r2SCAN meta-GGA gives tetragonal Ba4PbBi2SnO12 (P4/m) a formation energy per atom of -2.09 eV/atom.